Computed values

With CAM-B3LYP, we obtain for Mg$_3$ZnIn$_4$As$_4$Se$_4$ (R3m) (remark: doubtful: it includes the strain energy of another functional's geometry) an energy of mixing from ZnInAsSe and MgInAsSe in the R3m structure of 1.824 meV/atom.

With HSE06, we obtain for MgZnIn$_2$As$_2$Se$_2$ (Pm) an energy of mixing from ZnInAsSe and MgInAsSe in the R3m structure of 2.775 meV/atom.